Calculated properties

chalcopyrite CuInS2 (space group I-42d), (110) surface, 7.8 Å film / GGA-PBEsol / IP: 5.14 eV; vs measured: CuInS2 (I-42d): ionisation energy = 5.05 eV
TaWS3Se (space group P3m1, #156), point defect Sb_S (site 2 of 3), 1 of 12 replaced / PBE+D3(BJ) (remark: doubtful) / electronic density of states near the Fermi level (within about 0.4 eV): 0.470 states/eV per atom
2H-SiC (space group P63mc, #186), (10-10) slab, d_slab = 13.4 Å, hydrogen termination / GGA-PBE / surface energy referenced to the bulk and molecular H2: -0.041 J/m^2
B1 HfC, (1 1 0) slab, film thickness 9.7 Å / LDA / γ_surf: 4.09 J/m^2; vs measured: HfC (phase not stated): mean surface energy = 1.825 J/m² (1773 K, multiphase equilibrium)
InGa3Sb4 (space group P-43m) / r²SCAN / formation enthalpy: -0.22 eV/atom
Hg2MgZn5S4Te4 (space group P1, #1) / GGA-PBEsol / cell volume per atom: 25.4 Å³/atom
W2Mo2SSe7 (space group Pm), As substituting for Se (site 5 of 7), 1 in 14 / r²SCAN+D3(BJ) / substitution energy E_sub: 1.56 eV
fcc Zr / GGA-PBEsol / electronic density of states near the Fermi level (within about 0.2 eV): 1.429 states/eV per atom / ⟨v_F⟩: 5.063 10⁵ m/s
NaSbSeTe (space group R3m, #160) / SCAN (remark: doubtful: it includes the strain energy of another functional's geometry) / formation enthalpy: -0.59 eV/atom
ferroelectric orthorhombic HfO2, (1 0 0) slab, film thickness 10.5 Å / r²SCAN+rVV10 / IP: 7.49 eV
tetragonal WSi2 (space group I4/mmm, #139), at a (001) biaxial strain of +2% / GGA-PBE / electronic density of states near the Fermi level (within about 0.4 eV): 0.128 states/eV per atom
GaP (space group R-3m), In substituting for Ga, 1 in 26 / HSE / calculated largest spacing between adjacent energy levels near the Fermi level: 1.487 eV / calculated highest occupied to lowest unoccupied eigenvalue gap: 1.487 eV; vs measured: undoped GaP (zincblende, F-43m): band gap = 2.27 eV (300 K, indirect)
ZrO2 (space group Ccce, #68), at a (110) biaxial strain of +1.5% / GGA-PBE / cell parameter a: 5.069 Å / b-axis length: 5.200 Å / c-axis lattice parameter: 5.359 Å
Sc3InN4 (space group C2/m, #12), point defect Sn_In, 1 of 6 replaced / GGA-PBE / substitution energy E_sub: 0.42 eV
CrB-type NiB / vdW-DF-C09 / electronic density of states near the Fermi level (within about 0.4 eV): 0.334 states/eV per atom
MnRu3 (space group P63/mmc), neutral Mn vacancy, 24-atom cell, Mn-rich / GGA-PBEsol / energy of formation: 2.85 eV
WMo (space group Cmmm, #65), (0 1 0) slab, film thickness 4.4 Å / EAM (force field) / γ_surf: 2.37 J/m^2
Ru3Ag (space group P4/mmm, #123), (1 1 0) slab, film thickness 5.7 Å / GGA-PBE (remark: doubtful: it includes the strain energy of another functional's geometry) / γ_surf: 2.15 J/m^2
BiTeCl (space group P63mc, #186), two-dimensional structure, N = 4 layers / PBE+D3 / cleavage energy: 0.37 J/m^2
BN, point defect Ge_B in a sheet, 1 of 16 replaced / GGA-PBE (remark: doubtful) / electron affinity χ: 4.06 eV
beta-FeB, (0 0 1) slab, film thickness 9.9 Å / PW91 / workfunction: 4.63 eV; vs measured: FeB (Pnma): work function = 3.6 eV
BiSbSn2O7 (space group Imma, #74) / BLYP (remark: doubtful) / conduction-band effective mass: 0.57 m_0
Pt2Ge (space group P31m, #157), neutral point defect Va_Ge (site 1 of 2), calculated in a cell of 27 atoms / GGA-PBEsol / electronic density of states near the Fermi level (within about 0.4 eV): 0.409 states/eV per atom
ZrSSe (space group P3m1, #156), two-dimensional structure, N = 3 layers / PBE+D3(BJ) / ⟨d_NN⟩: 2.601 Å / geometric thickness (center to center of the outermost atoms): 14.85 Å / avg. interlayer spacing: 5.899 Å